Calculated properties

Within r2SCAN + SOC, NaMnGeF<sub>5</sub> [#15] is found to have a magnetic anisotropy energy density of 0.0061 MJ/m³ and an E<sub>MCA</sub> of 0.0046 meV per magnetic atom.

Within r2SCAN + SOC, CuFe2S4 [R3m] is found to have a magnetic anisotropy energy density of 0.18 MJ/m³ and an E<sub>MCA</sub> of 0.063 meV per magnetic atom.